First-principles data

r2SCAN meta-GGA gives the (11-20) surface of In3SnO6 [R-3] a surface energy σ of 0.58 J m-2. r²SCAN+rVV10 gives the In7RhSe20(100) surface [P1] a surface energy σ of 0.25 J m-2. r2SCAN meta-GGA gives the Ca7Ti8SnO24(110) surface [I-4m2] a surface energy σ of 1.11 J m-2. r2SCAN meta-GGA predicts that the (102) surface of chalcopyrite CuAlSe2 [I-42d] has a surface energy σ of 0.53 J m-2. r2SCAN meta-GGA gives the (10-1) surface of Li2Nb4O11 [C2/c] (remark: perhaps lowered by a distortion) a surface energy σ of 0.91 J m-2. r2SCAN meta-GGA gives the (100) surface of Ti5Rh6Al [Immm] a surface energy σ of 2.25 J m-2. r2SCAN meta-GGA predicts that the (0001) surface of BiAlTeO6 [P312] (remark: may be polar) has a surface energy σ of 2.36 J m-2. r2SCAN meta-GGA gives the TaRh(201) surface [P4/mmm] a surface energy σ of 2.73 J m-2.